Simulation summary

At the r²SCAN level, VCo2Pt (Pmmn) shows a heat of formation of -0.20 eV/atom. At the r²SCAN level, Tl$_{2}$ScTiTe$_{4}$ (P2/m) (remark: the magnetic order is undecided) shows a magnetic moment per atom of 0.13 Bohr magnetons per atom.